Simulation summary

GdH2Cl (R-3m) by r2SCAN+rVV10 → nearest neighbours (Gd–H) 2.17 Å, nearest neighbours (Gd–Cl) 2.80 Å
AuAlS2 (P63/mmc) by r2SCAN → nearest neighbours (Au–S) 2.30 Å, nearest neighbours (Al–S) 2.41 Å
BaCrRuP2 (I-4m2) by r2SCAN → nearest neighbours (Cr–P) 2.34 Å, nearest neighbours (Ru–P) 2.34 Å, nearest neighbours (Ba–P) 3.42 Å
Li2SnCl6 (P-31m) by r2SCAN+rVV10 → nearest neighbours (Sn–Cl) 2.45 Å, nearest neighbours (Li–Cl) 2.54 Å